Relaxed structures from a DFT study of a Ge dangling bond (backed by two Ge and one O) near the interface of Al2O3 on Ge(001)

They can include metastable forms and reference structures, such as a clean host or a free molecule. Learned potentials proposed many of the starting structures, and made any amorphous part.

A reaction's end (Al52Ge96H6NO90, net moment 1 μB), relaxed in r2SCAN:
245
Lattice="11.3521 0 0 0 11.3521 0 0.9681 0.4424 29.8057" pbc="T T T"
O 6.482 0.13 0.044
O 8.51 8.753 0.096
Ge 4.373 4.259 0.512
Ge 5.037 10.489 0.516
Ge 2.008 1.968 0.604
Ge 7.526 1.402 0.762
Ge 10.596 4.876 0.763
Ge 1.069 6.553 0.812
Ge 7.458 7.444 0.829
Ge 9.868 9.709 0.881
Ge 3.356 0.308 1.915
Ge 5.964 2.926 1.921
Ge 0.288 3.06 1.999
Ge 3.067 5.764 1.984
Ge 8.843 5.856 2.112
Ge 0.233 8.476 2.082
Ge 5.856 8.758 2.066
Ge 8.825 0.065 2.255
Ge 1.761 10.112 3.241
Ge 7.342 4.397 3.378
Ge 4.475 7.232 3.391
Ge 4.644 1.584 3.521
Ge 10.312 1.554 3.459
Ge 1.773 4.327 3.508
Ge 10.191 7.229 3.635
Ge 7.363 10.001 3.584
Ge 0.392 0.125 4.821
Ge 8.803 2.976 4.813
Ge 5.946 5.829 4.814
Ge 3.088 8.68 4.794
Ge 5.994 0.129 4.937
Ge 3.176 2.942 4.928
Ge 0.319 5.757 4.901
Ge 8.791 8.641 5.007
Ge 1.754 1.521 6.319
Ge 7.424 1.563 6.303
Ge 4.571 4.415 6.289
Ge 10.222 4.363 6.279
Ge 1.704 7.247 6.271
Ge 7.354 7.193 6.327
Ge 4.527 10.052 6.267
Ge 10.269 10.102 6.285
Ge 8.851 0.154 7.713
Ge 0.289 2.951 7.691
Ge 5.986 2.985 7.7
Ge 3.139 5.83 7.686
Ge 8.814 5.781 7.701
Ge 0.286 8.646 7.702
Ge 5.944 8.65 7.699
Ge 3.158 11.454 7.723
Ge 4.575 1.544 9.126
Ge 10.249 1.561 9.143
Ge 1.712 4.393 9.102
Ge 7.418 4.373 9.121
Ge 4.542 7.238 9.114
Ge 10.215 7.217 9.131
Ge 1.713 10.053 9.105
Ge 7.394 10.07 9.104
Ge 3.099 2.933 10.522
Ge 5.995 5.822 10.477
Ge 3.107 8.638 10.512
Ge 8.789 8.643 10.541
Ge 11.682 11.488 10.514
Ge 6.02 0.156 10.556
Ge 8.814 2.96 10.552
Ge 11.657 5.808 10.551
Ge 4.567 4.391 11.827
Ge 4.519 10.074 11.881
Ge 10.234 10.109 11.891
Ge 1.695 1.518 12.013
Ge 7.446 1.557 12.027
Ge 10.26 4.344 11.96
Ge 7.355 7.21 11.964
Ge 1.705 7.267 11.98
Ge 5.938 3.037 13.311
Ge 3.181 5.775 13.259
Ge 8.835 5.779 13.329
Ge 5.874 8.665 13.31
Ge 11.627 8.761 13.355
Ge 3.149 11.428 13.397
Ge 8.959 11.508 13.423
Ge 11.561 2.861 13.462
Ge 1.81 4.309 14.639
Ge 7.36 10.086 14.605
Ge 4.659 1.487 14.729
Ge 10.2 7.303 14.691
Ge 7.452 4.325 14.77
Ge 4.475 7.208 14.758
Ge 1.643 10.152 14.915
Ge 10.131 1.625 15.149
Ge 11.773 5.876 15.832
Ge 6.458 0.49 15.983
Ge 6.261 6.055 15.983
Ge 8.561 8.573 16.028
Ge 3.114 2.786 16.098
Ge 2.778 8.364 16.155
Ge 7.932 2.476 16.358
Ge 0.572 0.439 16.558
O 7.467 7.235 16.667
O 1.503 7.055 16.825
H 11.048 5.183 16.998
O 1.777 1.9 17.08
O 6.367 3.13 17.361
O 9.098 9.507 17.375
H 5.963 11.536 17.386
O 3.582 9.147 17.459
O 3.581 3.545 17.64
O 5.774 5.844 17.711
O 8.703 2.328 18.035
O 11.708 10.997 18.073
O 6.474 9.153 18.18
Al 5.245 4.219 18.389
Al 6.591 7.348 18.533
Al 1.848 3.136 18.566
Al 0.999 6.758 18.587
Al 4.783 9.188 18.682
O 1.683 5.081 18.807
Al 7.04 2.402 18.959
O 11.416 3.051 18.96
Al 8.334 9.372 18.979
O 5.763 1.276 19.222
O 1.269 8.329 19.182
O 10.752 6.208 19.317
O 8.133 7.575 19.376
Al 11.696 9.782 19.377
Al 9.87 2.215 19.506
O 5.048 7.679 19.555
O 6.603 3.942 19.717
O 4.362 4.765 19.821
O 10.056 9.167 19.825
O 4.451 10.396 19.929
Al 11.203 4.575 20.014
O 7.685 10.652 20.042
O 2.494 3 20.221
Al 6.005 11.304 20.243
O 8.107 1.873 20.314
Al 2.706 4.914 20.331
Al 9.784 7.436 20.309
O 10.271 0.685 20.515
O 9.761 3.736 20.645
O 1.363 10.701 20.682
Al 5.619 4.416 21.13
O 2.95 6.568 21.066
Al 3.096 10.477 21.096
Al 4.519 7.494 21.247
O 1.053 4.959 21.278
Al 8.563 11.652 21.315
Al 11.62 0.446 21.628
Al 8.396 3.118 21.563
O 5.651 6.124 21.675
O 11.17 7.382 21.707
O 8.774 6.973 21.792
Al 2.736 2.386 21.875
Al 1.396 6.61 21.917
O 3.444 0.645 22.043
O 3.499 8.975 21.991
O 6.235 11.515 22.019
O 4.562 3.288 22.066
O 6.231 8.516 22.081
O 0.962 1.902 22.3
O 7.255 4.211 22.3
Al 7.068 6.988 22.251
O 8.839 1.668 22.521
O 8.489 10.333 22.649
Al 10.032 7.103 23.034
Al 4.892 0.597 23.126
Al 6.738 9.872 23.09
O 11.254 10.878 23.12
O 2.575 3.24 23.508
O 1.735 6.7 23.578
Al 3.824 9.042 23.75
Al 4.307 3.434 23.829
O 7.394 6.446 23.919
Al 9.744 10.24 23.937
O 5.083 10.345 23.878
Al 0.882 2.696 24.02
Al 7.116 4.6 24.055
Al 8.889 1.834 24.223
O 10.396 5.788 24.2
O 9.986 8.451 24.16
O 4.843 1.829 24.369
O 10.305 2.9 24.39
O 4.426 7.587 24.389
O 7.424 2.78 24.52
O 5.308 4.785 24.485
Al 1.018 10.895 24.528
O 2.541 9.98 24.612
Al 12.137 5.93 24.713
O 7.129 9.105 24.809
O 1.262 1.224 25.015
O 9.051 11.581 24.955
O 0.855 4.243 25.19
Al 9.956 4.405 25.359
Al 4.882 6.319 25.43
Al 7.623 7.455 25.355
O 8.182 4.738 25.626
O 11.2 10.056 25.572
Al 10.694 8.256 25.926
O 12 6.988 26.127
O 6.593 11.724 26.056
Al 5.149 1.452 26.207
Al 6.387 9.981 26.218
O 3.626 0.562 26.334
Al 7.346 3.267 26.255
Al 3.209 10.146 26.333
O 9.022 7.633 26.397
O 6.325 6.861 26.461
Al 2.066 1.428 26.685
O 2.744 3.082 26.706
O 5.657 3.151 26.658
O 3.729 5.881 26.71
Al 8.379 11.663 26.667
O 4.854 9.631 26.95
O 8.442 2.131 26.961
Al 12.223 3.831 26.966
O 10.409 4.032 27.037
O 2.734 8.517 26.962
O 1.658 10.977 27.232
Al 2.112 6.853 27.265
O 7.882 9.963 27.292
Al 11.238 10.563 27.428
O 11.902 2.15 27.463
O 9.955 11.732 27.543
Al 3.392 4.381 27.632
O 10.678 8.901 27.65
Al 10.105 2.25 27.764
O 1.719 5.104 27.864
Al 8.945 8.669 27.923
N 5.426 1.515 28.194
Al 6.373 6.817 28.271
Al 3.869 8.642 28.418
H 6.381 1.509 28.55
H 4.906 2.195 28.734
O 6.226 5.19 28.905
O 7.976 7.47 28.901
O 2.526 7.335 28.973
O 5.217 7.782 29.049
H 5.653 10.374 28.971
Al 2.102 11.056 28.997
O 2.516 1.385 29.086
H 10.979 4.989 29.21
O 11.736 10.781 29.302
O 9.612 2.551 29.449
O 3.903 3.805 29.4
O 3.283 9.944 29.447

A reaction's end (Al52Ge96H6NO90, net moment 1 μB), relaxed in r2SCAN:
245
Lattice="11.3521 0 0 0 11.3521 0 0.9681 0.4424 29.8057" pbc="T T T"
O 8.533 8.787 0.077
O 6.541 0.185 0.17
Ge 4.413 4.268 0.471
Ge 2.089 2.049 0.589
Ge 5.03 10.739 0.722
Ge 7.6 1.483 0.823
Ge 10.571 4.892 0.776
Ge 1.06 6.546 0.845
Ge 7.482 7.473 0.815
Ge 9.885 9.738 0.896
Ge 0.265 3.038 1.944
Ge 5.98 2.98 1.941
Ge 3.066 5.731 1.978
Ge 5.803 8.746 1.977
Ge 3.271 0.422 2.081
Ge 8.833 5.884 2.131
Ge 0.236 8.492 2.104
Ge 8.855 0.091 2.293
Ge 1.737 10.123 3.317
Ge 7.333 4.44 3.408
Ge 4.435 7.246 3.374
Ge 10.328 1.585 3.495
Ge 1.735 4.316 3.491
Ge 7.306 10.033 3.538
Ge 4.655 1.684 3.594
Ge 10.176 7.261 3.652
Ge 8.781 2.99 4.824
Ge 5.925 5.869 4.82
Ge 3.064 8.669 4.817
Ge 0.372 0.145 4.867
Ge 5.974 0.152 4.947
Ge 0.298 5.769 4.899
Ge 3.146 3.002 4.97
Ge 8.743 8.678 4.988
Ge 1.746 1.542 6.349
Ge 7.409 1.581 6.319
Ge 10.203 4.377 6.285
Ge 4.549 4.465 6.314
Ge 1.685 7.245 6.291
Ge 7.335 7.222 6.333
Ge 4.508 10.062 6.271
Ge 10.228 10.124 6.295
Ge 8.82 0.166 7.73
Ge 0.267 2.968 7.706
Ge 5.952 2.998 7.7
Ge 3.11 5.842 7.716
Ge 8.793 5.797 7.703
Ge 11.601 8.649 7.694
Ge 5.923 8.668 7.71
Ge 3.144 11.462 7.738
Ge 4.555 1.557 9.14
Ge 1.692 4.4 9.123
Ge 7.389 4.384 9.118
Ge 10.193 7.227 9.139
Ge 4.519 7.255 9.124
Ge 1.681 10.059 9.101
Ge 7.37 10.082 9.121
Ge 10.226 1.57 9.151
Ge 3.067 2.928 10.531
Ge 5.968 5.829 10.478
Ge 3.077 8.649 10.514
Ge 8.761 8.644 10.546
Ge 11.658 11.493 10.518
Ge 5.993 0.164 10.565
Ge 8.787 2.968 10.55
Ge 11.63 5.813 10.557
Ge 4.541 4.391 11.824
Ge 4.49 10.082 11.884
Ge 10.209 10.11 11.892
Ge 1.669 1.519 12.026
Ge 7.423 1.562 12.029
Ge 10.234 4.347 11.961
Ge 7.329 7.214 11.967
Ge 1.682 7.271 11.983
Ge 5.916 3.041 13.308
Ge 3.155 5.771 13.257
Ge 8.803 5.773 13.322
Ge 5.843 8.663 13.305
Ge 11.605 8.763 13.356
Ge 3.12 11.426 13.399
Ge 8.93 11.503 13.424
Ge 11.526 2.858 13.463
Ge 1.78 4.305 14.635
Ge 7.33 10.08 14.606
Ge 4.639 1.485 14.719
Ge 10.176 7.292 14.675
Ge 7.44 4.312 14.772
Ge 4.457 7.199 14.753
Ge 1.63 10.144 14.919
Ge 10.115 1.609 15.15
Ge 11.738 5.864 15.826
Ge 6.433 0.488 15.978
Ge 6.247 6.045 15.971
Ge 8.548 8.561 16.011
Ge 3.093 2.781 16.082
Ge 2.758 8.345 16.145
Ge 7.945 2.451 16.342
Ge 0.558 0.422 16.555
O 7.456 7.222 16.668
O 1.466 7.049 16.82
H 11.016 5.178 16.999
O 1.762 1.891 17.076
O 6.362 3.13 17.363
O 9.109 9.475 17.365
H 5.907 11.504 17.361
O 3.563 9.11 17.462
O 3.566 3.541 17.627
O 5.763 5.837 17.703
O 8.702 2.327 18.035
O 11.699 10.989 18.08
O 6.477 9.142 18.177
Al 5.238 4.21 18.365
Al 1.84 3.13 18.545
Al 6.602 7.331 18.515
Al 0.983 6.749 18.575
Al 4.782 9.159 18.661
O 1.674 5.078 18.803
Al 7.041 2.41 18.948
O 11.411 3.048 18.959
Al 8.345 9.353 18.963
O 5.757 1.294 19.226
O 1.27 8.31 19.196
O 10.745 6.198 19.322
O 8.133 7.561 19.381
Al 11.693 9.764 19.365
Al 9.866 2.216 19.498
O 5.059 7.662 19.552
O 6.622 3.951 19.721
O 4.363 4.763 19.801
O 10.057 9.152 19.827
O 4.456 10.38 19.899
Al 11.204 4.568 20.011
O 7.705 10.65 20.008
O 2.488 2.994 20.202
Al 6.021 11.282 20.178
O 8.107 1.872 20.308
Al 2.707 4.909 20.313
Al 9.78 7.423 20.311
O 10.269 0.689 20.524
O 9.761 3.733 20.652
O 1.36 10.686 20.674
Al 5.616 4.42 21.105
O 2.96 6.558 21.069
Al 3.096 10.461 21.056
Al 4.528 7.481 21.236
O 1.059 4.948 21.275
Al 8.558 11.66 21.294
Al 11.625 0.434 21.62
Al 8.386 3.118 21.555
O 5.648 6.11 21.688
O 11.176 7.37 21.71
Al 2.721 2.383 21.848
O 8.779 6.962 21.808
Al 1.401 6.597 21.911
O 3.445 0.64 21.992
O 4.545 3.308 22.031
O 3.519 8.982 21.987
O 6.262 11.491 21.96
O 6.245 8.492 22.078
O 0.966 1.885 22.305
O 7.251 4.19 22.333
Al 7.073 6.957 22.264
O 8.808 1.667 22.527
O 8.512 10.33 22.622
Al 4.909 0.582 23.02
Al 10.047 7.093 23.039
Al 6.771 9.862 23.044
O 11.283 10.874 23.128
O 2.568 3.245 23.483
O 1.737 6.685 23.575
Al 3.865 9.058 23.739
Al 4.288 3.474 23.776
O 7.397 6.413 23.937
Al 9.763 10.232 23.909
O 5.131 10.368 23.855
Al 0.892 2.687 24.023
Al 7.119 4.563 24.09
O 4.843 1.836 24.245
Al 8.883 1.824 24.229
O 10.391 5.783 24.225
O 10.022 8.454 24.158
O 10.305 2.881 24.399
O 4.45 7.602 24.39
O 5.308 4.757 24.527
Al 1.057 10.899 24.53
O 7.399 2.738 24.573
O 2.604 10.011 24.628
Al 12.141 5.919 24.715
O 7.182 9.089 24.765
O 9.068 11.559 24.946
O 1.318 1.224 25.032
O 0.862 4.231 25.18
Al 7.668 7.441 25.349
Al 9.959 4.383 25.377
Al 4.911 6.337 25.434
O 11.27 10.047 25.586
O 8.175 4.695 25.665
Al 10.737 8.261 25.925
Al 5.207 1.464 25.953
O 12.037 6.986 26.126
O 6.613 11.718 26.079
Al 6.457 9.959 26.154
Al 7.341 3.218 26.328
O 3.744 0.592 26.405
O 9.061 7.646 26.393
Al 3.259 10.142 26.35
O 6.356 6.891 26.454
O 2.774 3.101 26.647
Al 2.135 1.442 26.707
O 3.773 5.887 26.716
Al 8.447 11.657 26.671
O 5.703 2.91 26.817
O 4.927 9.653 26.92
O 8.506 2.107 26.964
Al 0.912 3.826 26.959
O 10.45 4.009 27.039
O 2.797 8.505 26.969
O 1.737 10.985 27.246
Al 2.141 6.835 27.266
O 7.92 9.971 27.277
Al 11.307 10.555 27.432
O 11.975 2.15 27.508
O 10.024 11.723 27.535
Al 3.444 4.365 27.613
O 10.729 8.899 27.652
Al 10.162 2.243 27.783
O 1.761 5.095 27.852
Al 8.994 8.683 27.928
H 5.239 10.798 28.086
Al 6.415 6.847 28.266
H 6.062 0.887 28.392
Al 3.836 8.577 28.482
H 4.455 0.72 28.789
N 5.36 11.594 28.75
O 6.285 5.22 28.878
O 8.016 7.49 28.884
O 2.519 7.334 28.988
O 5.264 7.824 29.045
Al 2.135 11.073 29.032
O 2.706 1.368 29.065
H 10.983 5.074 29.196
O 3.99 3.826 29.315
O 11.779 10.8 29.31
O 3.349 9.966 29.424
O 9.668 2.568 29.455

A reaction's end (Al52Ge96H6NO90, net moment 1 μB), relaxed in r2SCAN:
245
Lattice="11.3521 0 0 0 11.3521 0 0.9681 0.4424 29.8057" pbc="T T T"
O 8.516 8.717 0.098
Ge 4.906 10.888 0.136
Ge 2.481 1.773 0.345
Ge 4.383 4.311 0.499
Ge 7.536 1.426 0.713
Ge 10.659 4.777 0.797
Ge 1.075 6.528 0.827
Ge 7.421 7.45 0.841
Ge 9.853 9.69 0.895
Ge 0.499 2.915 1.9
Ge 5.94 2.898 1.906
Ge 3.087 5.771 2.015
Ge 3.381 0.08 2.07
Ge 8.85 5.792 2.101
Ge 0.207 8.431 2.104
Ge 5.791 8.787 2.084
Ge 8.816 0.073 2.239
Ge 1.739 9.983 3.343
Ge 10.384 1.541 3.395
Ge 7.348 4.34 3.376
Ge 4.531 7.19 3.431
Ge 4.666 1.527 3.534
Ge 1.791 4.274 3.487
Ge 10.179 7.163 3.643
Ge 7.375 9.969 3.57
Ge 0.38 0.09 4.835
Ge 8.844 2.923 4.791
Ge 5.972 5.759 4.847
Ge 3.193 2.91 4.927
Ge 0.342 5.708 4.897
Ge 3.116 8.585 4.858
Ge 6.035 0.092 4.958
Ge 8.806 8.606 5.01
Ge 1.767 1.485 6.314
Ge 7.462 1.533 6.309
Ge 10.235 4.324 6.271
Ge 4.589 4.356 6.313
Ge 1.708 7.177 6.306
Ge 7.367 7.16 6.33
Ge 4.545 10.021 6.277
Ge 10.279 10.056 6.301
Ge 8.867 0.115 7.728
Ge 0.301 2.916 7.691
Ge 6.014 2.94 7.716
Ge 8.834 5.749 7.703
Ge 3.153 5.772 7.709
Ge 0.302 8.605 7.719
Ge 5.957 8.616 7.708
Ge 3.17 11.425 7.728
Ge 4.59 1.509 9.134
Ge 10.263 1.53 9.148
Ge 1.718 4.349 9.116
Ge 7.433 4.346 9.126
Ge 4.552 7.204 9.119
Ge 10.226 7.183 9.14
Ge 1.726 10.024 9.111
Ge 7.404 10.036 9.114
Ge 3.111 2.898 10.531
Ge 6.008 5.795 10.481
Ge 3.119 8.61 10.517
Ge 8.799 8.613 10.549
Ge 0.344 11.461 10.519
Ge 8.828 2.933 10.555
Ge 11.668 5.777 10.559
Ge 6.029 11.476 10.566
Ge 4.574 4.367 11.828
Ge 4.525 10.049 11.886
Ge 10.241 10.086 11.892
Ge 1.703 1.492 12.021
Ge 7.453 1.536 12.029
Ge 10.267 4.318 11.965
Ge 1.711 7.245 11.982
Ge 7.361 7.186 11.969
Ge 5.944 3.017 13.314
Ge 3.189 5.755 13.257
Ge 8.841 5.756 13.329
Ge 5.881 8.646 13.312
Ge 11.633 8.742 13.356
Ge 3.156 11.406 13.403
Ge 8.967 11.489 13.422
Ge 11.568 2.84 13.465
Ge 1.812 4.296 14.637
Ge 7.364 10.074 14.604
Ge 4.66 1.472 14.733
Ge 10.201 7.285 14.687
Ge 7.454 4.315 14.772
Ge 4.476 7.193 14.754
Ge 1.641 10.141 14.915
Ge 10.13 1.612 15.147
Ge 11.772 5.861 15.828
Ge 6.465 0.481 15.981
Ge 6.263 6.051 15.98
Ge 8.567 8.562 16.023
Ge 3.113 2.777 16.095
Ge 2.774 8.351 16.144
Ge 7.935 2.471 16.355
Ge 0.567 0.434 16.556
O 7.467 7.232 16.671
O 1.49 7.055 16.819
H 11.048 5.168 16.995
O 1.767 1.903 17.08
O 6.363 3.143 17.356
O 9.104 9.495 17.371
H 5.968 11.513 17.377
O 3.57 9.131 17.455
O 3.572 3.552 17.634
O 5.765 5.852 17.707
O 8.695 2.334 18.041
O 11.697 11.003 18.077
O 6.467 9.157 18.176
Al 5.233 4.228 18.375
Al 6.588 7.351 18.527
Al 1.83 3.151 18.551
Al 0.982 6.766 18.577
Al 4.774 9.182 18.67
O 1.671 5.094 18.796
Al 7.032 2.421 18.954
O 11.399 3.064 18.961
Al 8.336 9.374 18.971
O 5.755 1.291 19.201
O 1.259 8.333 19.184
O 10.738 6.216 19.314
O 8.125 7.58 19.377
Al 11.681 9.785 19.373
Al 9.854 2.228 19.512
O 5.047 7.685 19.56
O 6.595 3.962 19.712
O 4.351 4.789 19.804
O 10.046 9.171 19.827
O 4.441 10.4 19.907
Al 11.188 4.586 20.012
O 7.69 10.664 20.022
O 2.477 3.018 20.204
Al 6.007 11.301 20.191
O 8.089 1.894 20.323
Al 2.696 4.933 20.315
Al 9.771 7.441 20.309
O 10.246 0.704 20.53
O 9.749 3.749 20.656
O 1.339 10.708 20.681
Al 5.606 4.442 21.11
O 2.94 6.586 21.063
Al 3.076 10.486 21.065
Al 4.507 7.512 21.249
Al 8.528 0.324 21.323
O 1.045 4.974 21.268
Al 11.6 0.456 21.632
Al 8.382 3.133 21.575
O 5.633 6.138 21.683
O 11.154 7.392 21.705
O 8.758 6.984 21.797
Al 2.695 2.406 21.851
Al 1.383 6.624 21.909
O 3.425 0.67 21.987
O 4.539 3.323 22.036
O 3.492 9.008 21.994
O 6.251 11.54 21.963
O 6.223 8.53 22.086
O 0.941 1.915 22.302
O 7.235 4.219 22.317
Al 7.054 6.996 22.256
O 8.804 1.686 22.545
O 8.481 10.355 22.657
Al 4.888 0.619 23.017
Al 10.018 7.123 23.034
Al 6.742 9.883 23.088
O 11.251 10.91 23.139
O 2.546 3.279 23.476
O 1.72 6.714 23.569
Al 4.265 3.496 23.777
Al 3.832 9.095 23.753
O 5.095 10.406 23.844
O 7.366 6.452 23.925
Al 0.868 2.722 24.028
Al 9.738 10.268 23.952
Al 7.083 4.603 24.072
O 10.371 5.81 24.206
O 9.97 8.474 24.156
Al 8.856 1.849 24.253
O 4.799 1.853 24.265
O 10.277 2.918 24.406
O 4.415 7.625 24.38
O 7.361 2.767 24.548
O 5.272 4.791 24.514
Al 1.023 10.939 24.546
O 2.575 10.062 24.634
Al 12.119 5.953 24.708
O 7.114 9.123 24.81
O 1.311 1.264 25.024
O 9.01 11.588 24.978
O 0.847 4.268 25.174
Al 9.92 4.432 25.364
Al 4.86 6.362 25.433
Al 7.61 7.468 25.353
O 8.138 4.734 25.632
O 11.19 10.084 25.564
Al 10.672 8.273 25.913
Al 5.182 1.493 25.971
O 11.991 7.028 26.107
Al 6.402 9.981 26.241
O 6.561 11.739 26.154
Al 7.318 3.261 26.294
O 9.008 7.638 26.393
Al 3.212 10.197 26.364
O 3.709 0.65 26.483
O 6.312 6.881 26.455
Al 2.063 1.492 26.739
O 2.725 3.148 26.72
O 3.711 5.941 26.717
Al 8.384 11.683 26.72
O 5.685 2.971 26.783
O 8.483 2.154 26.926
O 4.85 9.631 26.912
Al 12.198 3.892 26.956
O 10.392 4.102 27.035
O 2.703 8.574 26.973
O 1.651 11.024 27.205
Al 2.079 6.914 27.274
O 7.896 9.966 27.295
O 11.871 2.205 27.41
Al 11.23 10.569 27.42
Al 3.349 4.457 27.65
O 10.671 8.907 27.628
O 9.966 11.751 27.571
Al 10.107 2.293 27.762
O 1.681 5.178 27.849
Al 8.949 8.666 27.938
H 4.454 1.037 28.262
Al 6.378 6.831 28.266
Al 3.863 8.667 28.414
H 5.624 2.111 28.587
O 6.293 5.211 28.914
O 7.963 7.485 28.899
N 4.991 1.442 29.037
O 2.502 7.407 28.99
O 5.202 7.788 29.023
Al 2.055 11.069 28.99
O 2.334 1.421 29.064
H 5.885 10.111 29.064
H 11.023 4.995 29.231
O 3.915 3.929 29.346
O 11.73 10.699 29.288
O 9.64 2.613 29.443
O 3.371 10.079 29.351
O 7.531 0.615 29.696
